Q: What does r2SCAN give for Ca2CuSi3 (space group Fmmm)?
A: The states at the Fermi level per eV per atom of its element (Ca 3d) is 0.14, the states at the Fermi level per eV per atom of its element (Cu 3d) is 0.030 and the states at the Fermi level per eV per atom of its element (Si 3p) is 0.13.

Q: What does r2SCAN give for IrNiTaZn (space group I-4m2)?
A: The volume is 14 Å³ per atom.

Q: What does r2SCAN give for F8LaNa2Sr (space group I-4m2)?
A: The volume is 15 Å³ per atom.

Task: estimate the r2SCAN result for GaInMg14 (space group P4/mmm).
Answer: mean Bader basin volume (Mg) 17.4 Å³, mean Bader basin volume (In) 57.4 Å³ and mean Bader basin volume (Ga) 50.6 Å³

Task: estimate the r2SCAN result for N2SeTe2Y4 (space group C2/m).
Answer: electrons per atom (filled shells, Te 5p) 4.7, band centre from the valence band top (filled shells, Te 5p) -2.01 eV, electrons per atom (filled shells, Se 4p) 4.7 and band centre from the valence band top (filled shells, Se 4p) -3.28 eV

Task: estimate the r2SCAN result for Mg6GaBi (space group Amm2).
Answer: interband ε2 (0.5 eV) 114, interband ε2 (0.75 eV) 103, interband ε2 (1 eV) 82, interband ε2 (1.25 eV) 56, interband ε2 (1.5 eV) 42 and interband ε2 (2 eV) 23

Q: What does r2SCAN give for CuFO2 (space group Pmn21)?
A: The bulk modulus is 93 GPa.

Task: estimate the r2SCAN result for CuLa2Ni3Sn4 (space group P-4m2).
Answer: colour CIELAB (L*) 72, colour CIELAB (a*) -1, colour CIELAB (b*) 4 and colour CIELAB (C*) 4